First-principles data

Task: estimate the DFT-r2SCAN result for In2Al3P5 (I-4m2).
Answer: directional harmonic mean hole mass ⟨1/mh*⟩⁻¹ 0.304 m_0

Q: What does mTASK give for Mg4Bi2AsPO12 (Amm2)?
A: The directional harmonic mean hole mass ⟨1/mh*⟩⁻¹ is 2.614 m_0.

Task: estimate the DFT-PBEsol result for Ba4GeS5 (I4) (remark: doubtful).
Answer: directional harmonic mean hole mass ⟨1/mh*⟩⁻¹ 1.739 m_0

Q: What does optPBE-vdW give for Al4P3As (Amm2)?
A: The directional harmonic mean hole mass ⟨1/mh*⟩⁻¹ is 0.331 m_0, the VRH shear modulus G is 46.11 GPa, the VRH-averaged elastic modulus E is 115.5 GPa, the Voigt-Reuss-Hill Poisson ratio ν_VRH is 0.252 and the calculated Vickers hardness (empirical relation) is 6.962 GPa.